Computed values

When Ca2Ir3Si in R-3m is calculated with r2SCAN meta-GGA, the D_calc is 11.02 g/cm^3, the ΔE vs. competing phases is 59 meV per atom, the cohesive energy Ec is 5.73 eV per atom and the DOS at EF is 0.56 per eV per atom.
We ran r²SCAN+rVV10 on Ag2PbSnI6 in R3 and found that its D_calc is 5.71 g/cm^3, its ΔE vs. competing phases is 23 meV per atom and its cohesive energy Ec is 2.62 eV per atom.
We ran r2SCAN meta-GGA on LaCuP in P63/mmc and found that its D_calc is 6.45 g/cm^3, its ΔE vs. competing phases is 86 meV per atom, its cohesive energy Ec is 4.87 eV per atom and its DOS at EF is 0.75 per eV per atom.
When Cs2AgF6 in I4/mmm is calculated with r2SCAN meta-GGA, the D_calc is 4.36 g/cm^3 and the cohesive energy Ec is 3.09 eV per atom.
We ran r²SCAN+rVV10 on K2AgPdBr6 in P2_1/c and found that its D_calc is 4.55 g/cm^3, its ΔE vs. competing phases is 1 meV per atom, its cohesive energy Ec is 2.88 eV per atom and its DOS at EF is 0.19 per eV per atom.
We ran r²SCAN+rVV10 on Ca(O2)2 in C2/m and found that its D_calc is 2.73 g/cm^3, its ΔE vs. competing phases is 129 meV per atom, its cohesive energy Ec is 3.96 eV per atom and its DOS at EF is 0.05 per eV per atom.
We ran r2SCAN meta-GGA on Na2AgI4 in C2/m and found that its D_calc is 4.31 g/cm^3, its ΔE vs. competing phases is 48 meV per atom and its cohesive energy Ec is 2.32 eV per atom.
We ran r2SCAN meta-GGA on Li3CuS2 in P3m1 and found that its D_calc is 2.51 g/cm^3, its ΔE vs. competing phases is 102 meV per atom and its cohesive energy Ec is 3.50 eV per atom.
When LaEu2NbO6 in P2_1/c is calculated with r2SCAN meta-GGA, the D_calc is 7.10 g/cm^3, the ΔE vs. competing phases is 37 meV per atom and the cohesive energy Ec is 6.46 eV per atom.
We ran vdW-DF-cx on Ba2SrI6 in P-3 and found that its D_calc is 5.14 g/cm^3 and its ΔE vs. competing phases is 10 meV per atom.
When ZnO2 (Pa-3) is measured, the density is 5.6 g/cm³ (cubic, X-ray density, Z = 4). When cubic zinc peroxide is calculated with r2SCAN meta-GGA, the D_calc is 5.59 g/cm^3, the ΔE vs. competing phases is 213 meV per atom and the cohesive energy Ec is 3.27 eV per atom.
When Mo9P in Amm2 is calculated with DFT (PBE), the D_calc is 9.54 g/cm^3, the ΔE vs. competing phases is 60 meV per atom, the cohesive energy Ec is 6.11 eV per atom and the DOS at EF is 0.65 per eV per atom.
We ran r²SCAN+rVV10 on Li2MgCdBi2 in P-4m2 and found that its D_calc is 6.05 g/cm^3, its ΔE vs. competing phases is 5 meV per atom and its cohesive energy Ec is 2.33 eV per atom.
When NiPd in I4_1/amd is calculated with r2SCAN meta-GGA, the D_calc is 10.61 g/cm^3, the ΔE vs. competing phases is 59 meV per atom, the cohesive energy Ec is 4.33 eV per atom and the DOS at EF is 1.21 per eV per atom.
We ran r²SCAN+U on Ra5Ni5F29 in P1 and found that its D_calc is 5.85 g/cm^3 and its ΔE vs. competing phases is 18 meV per atom.
Experimentally, LiZnSb (GaGeLi type, P63mc) has a density of 5.222 g/cm³. We ran DFT (PBE) on LiZnSb in P63mc and found that its D_calc is 5.16 g/cm^3 and its cohesive energy Ec is 2.18 eV per atom.
Experimentally, BaCN2 (orthorhombic, Pn21a or Pnma) has a density of 3.11 g/cm³ (single crystal, X-ray density, X-ray diffraction). When BaCN2 (barium cyanamide) in I4/mcm is calculated with r²SCAN+rVV10, the D_calc is 4.59 g/cm^3, the ΔE vs. competing phases is -424 meV per atom and the cohesive energy Ec is 5.87 eV per atom.
Experimentally, Ni2MnGa (Fm-3m) has a density of 8.14 g/cm³ (L2_1, powder, X-ray density from cell with a = 5.823 A, X-ray diffraction). When Ni2MnGa in Fm-3m is calculated with r2SCAN meta-GGA, the D_calc is 8.37 g/cm^3, the cohesive energy Ec is 4.22 eV per atom and the DOS at EF is 0.813 per eV per atom.
In the lab, MnSn(BO3)2 (R-3) shows a density of 4.73 g/cm³ (tusionite). When tusionite (MnSn(BO3)2) is calculated with r²SCAN+U, the D_calc is 4.77 g/cm^3.
We ran r2SCAN meta-GGA on MnRu in Pnma and found that its D_calc is 9.62 g/cm^3, its ΔE vs. competing phases is 49 meV per atom, its cohesive energy Ec is 4.84 eV per atom and its DOS at EF is 0.95 per eV per atom.
When TiNbN2 in R-3m is calculated with r2SCAN meta-GGA, the D_calc is 6.94 g/cm^3, the ΔE vs. competing phases is 99 meV per atom, the cohesive energy Ec is 6.71 eV per atom and the DOS at EF is 0.41 per eV per atom.
When Dy2MgSn2 in P4/mbm is calculated with DFT (PBE), the D_calc is 7.36 g/cm^3, the ΔE vs. competing phases is 14 meV per atom and the DOS at EF is 0.37 per eV per atom.
When Sr8YNi in Cmcm is calculated with r2SCAN meta-GGA, the D_calc is 2.91 g/cm^3, the cohesive energy Ec is 2.37 eV per atom and the DOS at EF is 0.64 per eV per atom.
We ran DFT (PBE) on Hf3Pt15Sn2 in P4/mmm and found that its D_calc is 18.53 g/cm^3, its cohesive energy Ec is 6.24 eV per atom and its DOS at EF is 0.21 per eV per atom.
When KMnHO in I2_12_12_1 is calculated with r²SCAN+rVV10, the D_calc is 3.03 g/cm^3, the ΔE vs. competing phases is 28 meV per atom and the cohesive energy Ec is 3.48 eV per atom.
When Li2MgC in Fm-3m is calculated with r²SCAN+rVV10, the D_calc is 2.11 g/cm^3, the ΔE vs. competing phases is 625 meV per atom, the cohesive energy Ec is 2.65 eV per atom and the DOS at EF is 0.01 per eV per atom.
When LiSrIrIn4 in P4/mmm is calculated with r2SCAN meta-GGA, the D_calc is 7.27 g/cm^3, the ΔE vs. competing phases is 155 meV per atom, the cohesive energy Ec is 3.21 eV per atom and the DOS at EF is 0.60 per eV per atom.
We ran r²SCAN+rVV10 on CuNb3Se6 in P6_322 and found that its D_calc is 6.56 g/cm^3, its ΔE vs. competing phases is 57 meV per atom, its cohesive energy Ec is 4.93 eV per atom and its DOS at EF is 0.45 per eV per atom.
We ran DFT (PBE) on Ta5W3PdS in P4/nmm and found that its D_calc is 15.58 g/cm^3, its ΔE vs. competing phases is 13 meV per atom, its cohesive energy Ec is 7.55 eV per atom and its DOS at EF is 0.57 per eV per atom.
We ran DFT (PBEsol) on Zr3P in Pnma and found that its D_calc is 6.58 g/cm^3 and its DOS at EF is 0.90 per eV per atom.
When TlAuTe2 in P4/mbm is calculated with r²SCAN+rVV10, the D_calc is 8.64 g/cm^3, the ΔE vs. competing phases is 7 meV per atom, the cohesive energy Ec is 2.97 eV per atom and the DOS at EF is 0.04 per eV per atom.
We ran r²SCAN+rVV10 on LuOBr (lutetium oxybromide) in R-3m and found that its D_calc is 7.63 g/cm^3 and its cohesive energy Ec is 6.17 eV per atom.